Calculated properties

orthorhombic NbPdSi (space group #62) | PBEsol | E_form -0.77 eV/atom
trigonal MoPtTe₄ (space group #164) | HSE06 (remark: doubtful: it includes the strain energy of another functional's geometry) | E_form -0.31 eV/atom
hexagonal BaCdSn (space group #194) | mBEEF | E_form -0.66 eV/atom
AlSnGe2C3N (space group Pm) | PBEsol | E_form 0.18 eV/atom
monoclinic PbSn₂Ta₉ (space group #12) | optB88-vdW (remark: doubtful: it includes the strain energy of another functional's geometry) | E_form 0.15 eV/atom
IrIn2 (space group C2/m) | r²SCAN+SOC (remark: doubtful: it includes the strain energy of another functional's geometry) | E_form -0.20 eV/atom
SrCaAgAs (space group F-43m) | PET-OMAD-S (machine-learned potential) | E_form -0.70 eV/atom
hexagonal PdScSi (space group #189) | MACE-MPA-0 (machine-learned potential) | E_form -0.98 eV/atom
LaTeF (space group P-6m2) | PET-MAD-S 1.6 (machine-learned potential) | E_form -3.11 eV/atom
Zn4SnSiO8 (space group I-4) | HSE06 | E_form -1.78 eV/atom
cubic IrTiV₂ (space group #216) | r2SCAN | E_form -0.54 eV/atom
monoclinic ordered PtTe₀.₇₅S₀.₂₅Se (space group #8) | LDA (remark: doubtful: it includes the strain energy of another functional's geometry) | E_form -0.33 eV/atom